Simulation summary

compound & symmetry & system & method & remark & surface energy per unit area [J/m^2] \\
\hline
SrZn$_{2}$F$_{6}$ & C2/m & (0 1 0) slab, 8.0 Å film & HISS & doubtful: it includes the strain energy of another functional's geometry & 0.4 \\
CaMg$_{2}$Cu$_{2}$ & Cmc2$_{1}$ & (1 1 0) slab, 8.1 Å film & PET-OMAD-S (machine-learned potential) & - & 0.9 \\
CaGeO3 & R-3 & (11-20) surface, 7.7 Å film & SevenNet-l3i5+D3(BJ) (machine-learned potential) & - & 1.1 \\
HfPt8 & I4/mmm & (100) surface, 16.8 Å film & HSE & doubtful: it includes the strain energy of another functional's geometry & 2.2 \\
Ga$_{3}$AlPAs$_{3}$ & P3m1 & (11$\bar{2}$0) slab, 4.0 Å film & PET-OMAD-S (machine-learned potential) & - & 0.6 \\
BeHg$_{3}$S$_{4}$ & I$\bar{4}$2m & (1 0 0) slab, 8.4 Å film & r²SCAN & - & 0.6 \\
Ta$_{2}$Mo$_{5}$ & R$\bar{3}$m & (0001) slab, 19.3 Å film & EAM (force field) & - & 2.6 \\
LaZnAl & C2/m & (110) surface, 7.9 Å film & HSE & doubtful: it includes the strain energy of another functional's geometry & 1.4 \\
B2 VRu & Pm-3m & (110) surface, 4.2 Å film & SOGGA & doubtful: it includes the strain energy of another functional's geometry & 2.7 \\
LiTl2TiCl6 & P-3m1 & (10-10) surface, 17.8 Å film & HSE & - & 0.1 \\
NbNi$_{2}$Al & P4/mmm & (1 1 0) slab, 5.9 Å film & r2SCAN+rVV10 & - & 2.4 \\
Ta2Ni3Ge & P63/mmc & (10-10) surface, 8.4 Å film & HSE & doubtful: it includes the strain energy of another functional's geometry & 2.6 \\
Ni$_{4}$CuSe$_{8}$ & F$\bar{4}$3m & (0 0 1) slab, 14.8 Å film & rev-vdW-DF2 & doubtful: it includes the strain energy of another functional's geometry & 0.5 \\
Ca$_{2}$SnS$_{4}$ & Pbam & (1 0 0) slab, 7.0 Å film & HSE & - & 0.9 \\
C14 Laves phase KAg$_{2}$ & - & (10$\bar{1}$0) slab, 14.9 Å film & r²SCAN & - & 0.3 \\
TaAlSi & P3212 & (0001) surface, 11.2 Å film & r²SCAN & - & 2.1 \\
BaNb2O6 & C2/m & (110) surface, 10.8 Å film & r²SCAN & - & 0.6 \\
Sc$_{6}$SeS$_{5}$ & C2/m & (0 1 0) slab, 11.0 Å film & GGA-PBEsol & - & 1.2 \\
SrPd$_{2}$Al & Pmmn & (0 1 0) slab, 6.9 Å film & r²SCAN & - & 1.1 \\
Nb$_{8}$V$_{2}$Mo & C2/m & (1 0 0) slab, 15.1 Å film & HSE & doubtful: it includes the strain energy of another functional's geometry & 2.7 \\
MnCoSn4 & I422 & (100) surface, 9.6 Å film & GGA-PBEsol & - & 1.0 \\
ordered CdS₀.₂Se₀.₂Te₀.₆ & Cm & (010) surface plane, slab thickness = 8.9 Å & r2SCAN+SOC & doubtful: it includes the strain energy of another functional's geometry & 0.3 \\
V$_{8}$Cr & I4/mmm & (1 0 0) slab, 17.7 Å film & MACE-MPA-0 (machine-learned potential) & - & 2.8 \\
Na4AgI5 & R-3m & (11-20) surface, 8.9 Å film & GGA-PBEsol & - & 0.2 \\